Simulation summary

According to HSE06 on r2SCAN geometries, the recoil ejection of Br from the surface of Br-terminated Si(100)-(2×1) (one Br per dimer atom) (T = 0 K, cell area A = 1.18 nm², outward recoil ⊥ surface, outermost Br bound to 1 surface Si) (remark: the same calculation in r2SCAN missed its lab check on differences between elements' cohesive energies) has a frozen-atom removal energy (to take neutral Br far away with every atom frozen) of 3.45 eV.